First-principles data

V_Ge near the interface of Si₀.₇₅Ge₀.₂₅ grown pseudomorphically on Si(001), interface 1, 0.7 Å into Si₀.₇₅Ge₀.₂₅, 4×Si coordination by HSE06 hybrid DFT (remark: one site in one model; shallow levels aren't counted; the defect moves or rebonds away from this site; a nearby site is lower; a lower state of another sort isn't counted) → stable charge with the Fermi level at the VBM of Si0.75Ge0.25 0.00 e, stable charge with the Fermi level at the CBM of Si0.75Ge0.25 -2 e
interstitial H near the interface of SiO2 on Si0.75Ge0.25(110) strained to Si, 0.1 Å into the Si0.75Ge0.25 from interface 2, bonded to 1 O at charge +1, bonded to 1 Si at charge -1 by HISS (remark: one site in one model; shallow levels aren't counted; its depth differs with its charge) → stable charge with the Fermi level at the VBM of Si0.75Ge0.25 1 e, stable charge with the Fermi level at the CBM of Si0.75Ge0.25 -1 e
Si dangling bond backed by two Si and one Ge near the interface of the HfO₂/SiO₂ stack on Si₀.₇₅Ge₀.₂₅(001) strained to Si, 0.5 Å deep in Si₀.₇₅Ge₀.₂₅, from interface 1 at its top (001) face bordering SiO₂ by TASK (remark: one site in one model; shallow levels aren't counted) → stable charge with the Fermi level at the VBM of Si0.75Ge0.25 0.00 e, stable charge with the Fermi level at the CBM of Si0.75Ge0.25 -1 e